Calculated properties

compound	symmetry	case	functional	remark	result
Ru atom inserted into amorphous SiBCN containing 8% H	-	net charge +4, mean of per-cell minimum-energy sites	DFT-r2SCAN	this method missed its lab check; the glass is a bond-switching model; the guest binds to a flaw of the glass in some cells; charge or spin leaves the guest in some cells	distance from Ru to its nearest atom 2.03 Å
interstitial Ru in amorphous HfAl2O5	-	net charge +2, mean of per-cell minimum-energy sites	DFT-r2SCAN	this method missed its lab check; a learned potential made the glass	distance from Ru to its nearest atom 2.06 Å
Co	P63/mmc	Ru on Co's site at the prismatic ⟨a⟩ edge dislocation, Burgers vector 1/3⟨11-20⟩, line along [0001], glide plane (1-100), one defect per 8.2 Å of line	RPBE	-	distance from Ru to its nearest atom (in the bulk) 2.54 Å; Löwdin charge of Ru (in the bulk) -0.21 e; Hirshfeld moment of Ru (in the bulk) 0.51 μB
interstitial Ru in a-SiCN:H with 39 at.% H	-	net charge +3, mean of per-cell minimum-energy sites	DFT-r2SCAN	this method missed its lab check; the glass is a bond-switching model; charge or spin leaves the guest in some cells; an electronic state is unsure	distance from Ru to its nearest atom 1.63 Å
extra Ru atom in organosilicate glass (SiCOH), CH2 bridge fraction 25%	-	net charge -1, mean of per-cell minimum-energy sites	DFT-r2SCAN	this method missed its lab check; the glass is a bond-switching model	distance from Ru to its nearest atom 1.73 Å
interstitial Ru in amorphous HfSiO4	-	net charge +1, mean of per-cell minimum-energy sites	DFT-r2SCAN	this method missed its lab check; a learned potential made the glass	distance from Ru to its nearest atom 2.07 Å
an extra Ru atom in amorphous Si2N2O	-	charge +1, mean over cells' lowest sites	DFT-r2SCAN	this method missed its lab check; a learned potential made the glass; the guest binds to a flaw of the glass in some cells	distance from Ru to its nearest atom 2.02 Å
interstitial Ru in amorphous ZrO2	-	net charge -1, mean of per-cell minimum-energy sites	DFT-r2SCAN	this method missed its lab check; a learned potential made the glass	distance from Ru to its nearest atom 2.08 Å
Al	Fm-3m	Ru on Al's site at the 1/2⟨110⟩ edge dislocation, Burgers vector 1/2⟨110⟩, line along ⟨112⟩, glide plane (111), one defect per 9.8 Å of line	DFT-PBEsol	-	distance from Ru to its nearest atom (in the bulk) 2.75 Å; Löwdin charge of Ru (in the bulk) 0.21 e
an extra Ru atom in porous organosilicate glass (SiCOH) with two methyl groups to three Si	-	charge 0, mean over cells' lowest sites	DFT-r2SCAN	this method missed its lab check; the glass is a bond-switching model	distance from Ru to its nearest atom 1.54 Å
W	Im-3m, #229	Ru_W at the 1/2⟨111⟩ edge dislocation, b = 1/2⟨111⟩, ξ ∥ ⟨112⟩, (110) glide plane, defect repeated periodically every 7.7 Å along the line	DFT-PBEsol	-	distance from Ru to its nearest atom (at the core) 2.47 Å; Löwdin charge of Ru (at the core) 0.15 e; distance of its best site from the core's centre 1.0 Å; excess Voronoi volume of its best site in the clean core -2.8 %
Ni	Fm-3m, #225	Ru_Ni at the 1/2⟨110⟩ edge dislocation, b = 1/2⟨110⟩, ξ ∥ ⟨112⟩, (111) glide plane, defect repeated periodically every 8.7 Å along the line	RPBE	-	distance from Ru to its nearest atom (in the bulk) 2.53 Å; Löwdin charge of Ru (in the bulk) -0.17 e; Hirshfeld moment of Ru (in the bulk) 0.85 μB
an extra Ru atom in amorphous TiO2	-	charge +3, mean over cells' lowest sites	DFT-r2SCAN	this method missed its lab check; a learned potential made the glass	distance from Ru to its nearest atom 1.96 Å
interstitial Ru in a-SiCN:H with 21 at.% H	-	net charge -1, mean of per-cell minimum-energy sites	DFT-r2SCAN	this method missed its lab check; the glass is a bond-switching model; the guest binds to a flaw of the glass in some cells	distance from Ru to its nearest atom 1.70 Å
extra Ru atom in hydrogenated amorphous silicon carbide (SiC:H) with 42% H	-	net charge +1, mean of per-cell minimum-energy sites	DFT-r2SCAN	this method missed its lab check; the glass is a bond-switching model	distance from Ru to its nearest atom 1.67 Å
interstitial Ru in amorphous Si3N4	-	net charge +1, mean of per-cell minimum-energy sites	DFT-r2SCAN	this method missed its lab check; a learned potential made the glass; the guest binds to a flaw of the glass in some cells	distance from Ru to its nearest atom 2.04 Å
Ru atom inserted into amorphous SiOCN containing 11% H	-	net charge +3, mean of per-cell minimum-energy sites	DFT-r2SCAN	this method missed its lab check; the glass is a bond-switching model	distance from Ru to its nearest atom 1.99 Å
interstitial Ru in amorphous HfO2	-	net charge +2, mean of per-cell minimum-energy sites	DFT-r2SCAN	this method missed its lab check; a learned potential made the glass	distance from Ru to its nearest atom 2.04 Å
interstitial Ru in amorphous Hf2Si2O5N2	-	net charge 0, mean of per-cell minimum-energy sites	DFT-r2SCAN	this method missed its lab check; a learned potential made the glass	distance from Ru to its nearest atom 2.09 Å
interstitial Ru in a-SiN:H with 20 at.% H	-	net charge +1, mean of per-cell minimum-energy sites	DFT-r2SCAN	this method missed its lab check; the glass is a bond-switching model	distance from Ru to its nearest atom 1.59 Å
interstitial Ru in amorphous MgSiO3	-	net charge +2, mean of per-cell minimum-energy sites	DFT-r2SCAN	this method missed its lab check; a learned potential made the glass	distance from Ru to its nearest atom 2.02 Å